formula & space group & case & measured & functional & result \\
\hline
AgAlS1.25Se0.75 & I-42d & random alloy & - & DFT (r2SCAN) & average Ag–S bond length 2.57 Å; average Ag–Se bond length 2.67 Å; average Al–S bond length 2.27 Å; average Al–Se bond length 2.38 Å \\
sinoite (Si$_2$ON$_2$) & - & H at an interstitial site & - & r2SCAN with HSE06 band edges & (-/+) thermodynamic transition level above the valence band edge 3.86 eV; (-/+) thermodynamic transition level below the conduction band edge 2.75 eV \\
orthorhombic Y$_2$PtS(010) surface & Cmcm & terminated by S over Y & - & DFT (r2SCAN) & outward relaxation of surface S atoms relative to the slab center 0.08 Å \\
rock-salt VN(311) surface & - & terminated by half a plane of V over N & VN (Fm-3m): work function = 2.75 eV (thermionic emission) & DFT (r2SCAN) & workfunction 3.5 eV \\